Computed values

Crystal	Space group	Case	Method	Result
V5Re6Si	Cmmm	on the lattice of V5Mn6Si	r²SCAN	density of states within about 0.4 eV of the Fermi level 0.421 states/eV per atom
orthorhombic MnIr3 intermetallic	Cmcm, orthorhombic	-	HISS	density of states within about 0.4 eV of the Fermi level 0.543 states/eV per atom; largest spin moment on one atom 4.019 μB
hexagonal tantalum tungsten titanium selenide Ta2WTiSe8	P-6m2, hexagonal	-	rev-vdW-DF2	density of states within about 0.4 eV of the Fermi level 0.490 states/eV per atom
tetragonal Zr6C2O	P42/mnm, tetragonal	-	HSE	density of states within about 0.4 eV of the Fermi level 0.416 states/eV per atom
orthorhombic Sr3Pd3Ga2Sn intermetallic	Imm2, orthorhombic	-	r²SCAN	density of states within about 0.4 eV of the Fermi level 0.450 states/eV per atom; energy relative to the Amm2 order 3.295 meV/atom
tetragonal CoMn intermetallic	P4/mmm, tetragonal	-	LDA	density of states within about 0.4 eV of the Fermi level 1.357 states/eV per atom; largest spin moment on one atom 0.893 μB
orthorhombic Au3TeF8	C222, orthorhombic	-	GGA-PBEsol	density of states within about 0.4 eV of the Fermi level 0.510 states/eV per atom
trigonal W2V2STe7	P3m1, trigonal	-	rev-vdW-DF2	density of states within about 0.4 eV of the Fermi level 0.424 states/eV per atom; spin polarisation near the Fermi level -5.99 %; largest spin moment on one atom 0.827 μB
monoclinic tantalum manganese selenide TaMnSe5	P21/m, monoclinic	magnetic ordering: ferromagnetic	HSE	density of states within about 0.4 eV of the Fermi level 0.157 states/eV per atom; spin polarisation near the Fermi level 58.27 %; largest spin moment on one atom 4.035 μB
TaPtSi	Pnma	+1.5% biaxial strain in the (001) plane, other dimensions held	GGA-PBEsol	density of states within about 0.4 eV of the Fermi level 0.525 states/eV per atom; energy relative to the unstrained cell 10.89 meV/atom; mean in-plane stress, positive in tension 7.464 GPa
HfV	Pm-3m	spins up-up-down-down	r²SCAN	density of states within about 0.4 eV of the Fermi level 0.590 states/eV per atom; largest spin moment on one atom 2.241 μB
monoclinic Sc3Ti3P2As3Sb	Cm, monoclinic	keeping the Y3Sc3P2As3Sb lattice	r²SCAN	density of states within about 0.4 eV of the Fermi level 0.549 states/eV per atom